We ran r2SCAN+rVV10 on an unsupported 6-cation-layer (001) slab cleaved from ferroelectric o-HfO₂ (Pca21) ([001] polar axis, two-sided H₂O adsorption, 2 per side per 26 Å² cell, sides defined by the as-cut polarization) (remark: not checked against measurements; the film left that phase as it relaxed, and what it became depends on the search; sensitive to the arrangement of H) and found that its vacuum level difference between the polar faces (positive minus negative) is -0.45 eV.